| Compound | Space group | Case | Functional | Remark | Result |
|---|---|---|---|---|---|
| amorphous Ga-Zn oxide (Ga:Zn = 2:1) | - | O atom (neighbours Ga at 1.84 Å (which has 3 O), Zn at 1.92 Å (4 O), Ga at 2.18 Å (5 O); 2.02 Å from the defect) at an O vacancy holding one H (charge 0; as H on metal; the missing O was bonded to 2 Ga and 1 Zn; nearest metals Zn at 1.8 Å, Ga at 1.8 Å, Ga at 2.4 Å, Ga at 3.0 Å and Ga at 3.3 Å) | r2SCAN | not checked against measurements; a learned potential made the glass; this form is never the stable one in HSE06 | contact hyperfine parameter for O-17 -73.0 MHz; ¹⁷O hyperfine principal value (smallest in magnitude) -50.0 MHz; oxygen-17 principal hyperfine parameter A of intermediate magnitude -50.0 MHz; largest-magnitude principal value of the ¹⁷O hyperfine tensor -119 MHz |
| bare NiSi(010), in the setting Pnma, whose b is the shortest axis | - | C atom (in C3H9Si; bonded to 3 H and Si; one of 3 alike) of reacted SiMe3F (split into C3H9Si (on Si) and F (on Si)), coverage 0.89 per nm² | RPBE ΔSCF on r2SCAN+rVV10 geometries | not checked against measurements; the thin slab distorts; the surface is metastable, as it has a lower form; other products may be lower | core-level C 1s binding-energy shift (relative to C bonded to 3 H and Si in gaseous SiMe3F, after adding the adsorbate-free surface's work function) -1.87 eV |
| wurtzite gallium(III) nitride | - | iridium incorporated on the gallium sublattice (IrGa) | G0W0@r2SCAN + r2SCAN relaxation energies | spin-orbit coupling matters here, and is left out; less sure for a partly filled d or f shell; the host's gap may be too narrow; not converged with the cell's size; not checked against measurements | (2+/1+) double donor level above the valence band 1.43 eV |
| tetragonal ZrNi₂Si₂ (zirconium nickel silicide) | I4/mmm, tetragonal | structure optimized with r2SCAN | r2SCAN + Boltzmann transport with a constant mean free path | this method missed its lab check | apparent charge-carrier density from the modulus of the mean Hall constant at 295 K 8.63 ×10²² cm⁻³; Hall mobility at 295 K divided by the mean free path in nm 0.747 cm² V⁻¹ s⁻¹ |
| C5H5N adsorbed on clean Ni(111) | - | undissociated, 1.20 molecules/nm² | r2SCAN+rVV10 | - | substrate deformation energy E_def,sub 0.25 eV; adsorbate preparation energy 0.86 eV; adsorbate-surface interaction energy relative to the deformed fragments -3.02 eV; dispersion component of the adsorption energy from the nonlocal correlation functional -0.65 eV |
| CCC adsorbed on Mo(110) | - | - | rev-vdW-DF2 | - | adsorbate net charge from Bader charge analysis -1.90 e; ΔΦ_ads at an area of 1.12 nm² per adsorbate 0.16 eV; largest harmonic frequency of the adsorbed species 1299 1/cm |
| electron-induced heterolysis BH₂(NH₂) → BH₂⁺ + NH₂⁻ in the gas phase | - | - | r2SCAN-D4//ωB97X-D3(BJ) | not checked against measurements | thermodynamic threshold energy at 0 K 13.79 eV |
| free pair of neutral neon and tantalum atoms | - | most stable electronic state found within the spin-unrestricted approach | scalar-relativistic Hartree-Fock | unlike r2SCAN's | 2M_S at R = 1.1 Å 3; 2M_S at R = 1.2 Å 3; 2M_S at R = 1.8 Å 5; 2M_S at R = 2 Å 5; 2M_S at R = 2.2 Å 5; 2M_S at R = 2.4 Å 5 |
| gas-phase reaction In(NEtMe)3 + NH3 → In(NH2)(NEtMe)2 + HNEtMe | - | - | ωB97M(2)//PBE0-D3(BJ) | not checked against measurements; the saddle lies below the separated products; the reactants first form a complex; the barrier from the reactants' complex may be much higher | HTS − ΣH(separated reactants) at 298 K, one step -28.8 kJ mol⁻¹ |
| OH-terminated amorphous SiO₂ (4.1 OH nm⁻²) | - | MoO2Cl2 adsorbed on a full inhibitor layer of butyl(dimethylamino)dimethylsilane (bound by SiMe2(nBu)(NMe2) + H* → SiC6H15* + C2H7N; 2.1 per nm²), 1.45 nm² periodic slab model | transition-state theory on r2SCAN+rVV10 | not checked against measurements; one patch of a glass that a learned potential made; the slab has a lower form; with estimated vibrations | base-10 logarithm of the rate constant for desorption of the intact molecule in s⁻¹ at 250 °C 12.6 |
| Σ83 (992)[1-10] symmetric tilt grain boundary in bcc W | - | - | RPBE | the same calculation in r2SCAN missed its lab check | grain boundary energy per unit area 2.198 J/m^2 |
| gas-phase reaction Co(acac)3 → Co(acac)2 + acac | - | acac: acetylacetonato | PBE0-D3(BJ) | - | reactant Co-O distance to the leaving group 1.875 Å; total WMBO to the leaving ligand 0.80; Bader charge of the leaving ligand in the reactant -0.53 e; electronic bond dissociation energy without fragment relaxation 327 kJ mol⁻¹ |
| NH* + O* → OH* + N* step on the Si-terminated (101̄2) facet of TaSi₂ | - | - | RPBE//rev-vdW-DF2 | not checked against measurements; the surface itself rearranges | surface reaction energy ΔE, each adsorbate in its own cell 0.86 eV |
| one Cr atom on a substrate-free 1H-NbS₂ single layer with an isolated S vacancy in the upper atomic plane of S | - | - | r2SCAN+rVV10 on rev-vdW-DF2 geometries | not checked against measurements; assumes that the spin changes freely; noisy, as this method makes the sheet falsely magnetic | energy barrier for penetration through the sheet from above, measured from the landing site 2.72 eV; energy barrier for penetration through the sheet from below, measured from the landing site 2.72 eV |
| amorphous Ga-Zn oxide (Ga:Zn = 1:5) | - | O atom (bonded to 4 Zn; to 3 Zn without the defect; 2.48 Å from the defect) at interstitial H (charge +1; as a hydroxyl; nearest metals Zn at 2.4 Å, Zn at 2.6 Å, Zn at 2.6 Å, Zn at 2.6 Å and Zn at 2.7 Å) | HSE06 on r2SCAN geometries | such values missed their lab check; a learned potential made the glass | NQCC C_Q for ¹⁷O -3.14 MHz |
| the aqueous conversion of [NbO(O2)2(H2O)2]⁻ (roughly pentagonal bipyramidal, singlet, ligand bound by 4 O) to [Nb(O2)2(OH)2]⁻ (pentagonal pyramidal, singlet, ligand bound by 4 O) | - | balanced by liquid water; ligand, in any protonation state: peroxide | ωB97M-V/SMD//B3LYP-D4 with no outer waters | not checked against measurements | ΔG° at 25 °C -6.1 kJ mol⁻¹ |